Simulation summary

| crystal | space group | case | theory | remark | result |
|---|---|---|---|---|---|
| cubic boron arsenide(110) | F-43m | 11.8-Å-thick slab | DFT-LDA | doubtful: it includes the strain energy of another functional's geometry | surface energy γ 1.85 J m⁻² |
| monoclinic F5SrY | C2/c | H_F (2-fold site), 1 out of 20 | HSE06 hybrid DFT | - | calculated largest Eg near the Fermi energy 6.928 eV; calculated highest occupied to lowest unoccupied eigenvalue gap 6.928 eV |
| LiSr3Ru2O9 | P-3 | neutral Ru vacancy, 45-atom cell | PBEsol+DMFT | - | largest long-lived d-shell local moment in the paramagnetic state 1.381 μB; largest instantaneous d-electron local moment 2.039 μB |
| cubic CrRh7 | Fm-3m | - | PBEsol+DMFT | - | largest long-lived d-shell local moment in the paramagnetic state 2.531 μB; largest instantaneous d-electron local moment 3.121 μB |
| rhombohedral HITeZr | R3m | sheet, 1 ML | r2SCAN+D3(BJ) | - | hole effective mass mh* harmonically averaged over directions 0.674 m_0 |
| monoclinic Ba2CaS4Sr | P2/m | - | r2SCAN meta-GGA | - | enthalpy of formation -2.43 eV per atom |
| hexagonal Ba4Br6O | P6_3mc | - | HSE06 hybrid DFT | - | calculated largest Eg near the Fermi energy 5.654 eV; calculated highest occupied to lowest unoccupied eigenvalue gap 5.654 eV |
| Pd2Ag7 | P-62m | - | EAM (force field) | - | K0 109 GPa |
| tetragonal Al4IrNi2Rh | P4/mmm | Cu_Ni, 1 out of 8 | HSE06 hybrid DFT | - | substitution energy 0.86 eV |
| tetragonal MnRu4V5(110) | P4/mmm | 8.3-Å-thick slab | GGA-PBEsol | - | electronic density of states near the Fermi level (within about 0.2 eV) 0.939 states/eV per atom |
| tetragonal GaGeRu4Zn2 | P4/mmm | - | optB88-vdW | - | electronic density of states near the Fermi level (within about 0.4 eV) 0.999 states/eV per atom |
| tetragonal Mg4NbRh5 | P4/mmm | Zr_Nb, 1 out of 4 | HSE06 hybrid DFT | - | electronic density of states near the Fermi level (within about 0.4 eV) 0.331 states/eV per atom |
| cubic LiPdScSn(110) | F-43m | 9.1-Å-thick slab | r2SCAN meta-GGA | - | surface energy γ 1.17 J m⁻² |
| monoclinic GeSc6Te5 | C2/m | - | DFT-LDA | - | calculated bandgap 0.00 eV |
| orthorhombic As2SeTeTiZr | Imm2 | - | r2SCAN+rVV10 | - | electronic density of states near the Fermi level (within about 0.4 eV) 0.207 states/eV per atom |
| monoclinic Ag3Al8Y3 | C2/m | Zn_Al (5-fold site), 1 out of 16 | r2SCAN meta-GGA | - | electronic density of states near the Fermi level (within about 0.4 eV) 0.293 states/eV per atom |